DFT results

At the r2SCAN level, Al3Ge2Sb3 (space group #160) shows an E_form of -0.15 eV/atom.